Computed values

C4 Hf1 Nb1 Ta2 [Cmmm, no. 65], -1.5% uniaxial strain along [100] / PBEsol / calculated band gap: 0.00 eV
Ga4TeSe3 [P3m1], +2.25% shear strain between [1-100] and [0001] / LDA / calculated band gap: 0.24 eV
NaLaSn2O6 [Fm-3m], at 10 GPa / mBJ / calculated smallest direct gap: 3.261 eV
C5 Nb2 Ta1 W3 [Cm, no. 8], +2% biaxial strain in the (010) plane / MACE-MPA-0 (machine-learned potential) / energy relative to the unstrained cell: 12.08 meV/atom / mean in-plane stress, positive in tension: 7.913 GPa
Pd4 Se5 Sn1 Te5 [P3m1, no. 156] / LDA (remark: doubtful: it includes the strain energy of another functional's geometry) / energy of formation: -0.25 eV/atom
WMoO6 [Pm], -1% biaxial strain in the (001) plane / PBE0@PBE / calculated band gap: 3.45 eV
Co1 Ni2 Ru1 Si8 [Cm, no. 8], +2% uniaxial strain along [100] / PBEsol / longest distance from Co to its first shell of neighbours: 2.338 Å / mean transverse strain: -0.559 %
Ba1 O6 Sr1 Zr2 [P4/mmm, no. 123], +6.75% shear strain between [001] and [100] / PBEsol / energy relative to the unstrained cell: 16.03 meV/atom / shear stress: 5.314 GPa
Ba2 F6 Sr1 [P-3m1, no. 164] / SevenNet-l3i5 (machine-learned potential) / bulk modulus: 60 GPa
Ca1 Ga1 Li1 [P-6m2, no. 187], -0.8% biaxial strain in the (0001) plane / r²SCAN / volume: 23.0 Å³/atom
Mg2 S1 Se1 [P3m1, no. 156] / HSE06 / calculated smallest direct gap: 3.890 eV
B5 N2 P3 [Imm2, no. 44], +3% biaxial strain in the (010) plane, other dimensions held / HSE06@PBE / calculated smallest direct gap: 1.687 eV